Simulation summary

PBEsol+D3(BJ) gives SrAuZn2Ga (I4mm, no. 107) an atomic volume of 19.5 Å³/atom.